{"formula": "Ge₃N₁₆Si₆Sn₃", "sg": "P1", "case": "-2.25% isotropic strain within the (010) plane", "xc": "GGA-PBEsol", "E_strained − E_unstrained [meV/atom]": 14.65, "average in-plane stress (tensile positive) [GPa]": -8.129}